With r²SCAN, we obtain for the (010) surface of TiGeO4 (Cmmm) (12.9 Å film) a VBM depth below vacuum of 8.11 eV.

With PBEsol, we obtain for ScSn3 (#194) an electronic density of states near the Fermi level (within about 0.4 eV) of 0.590 states/eV per atom.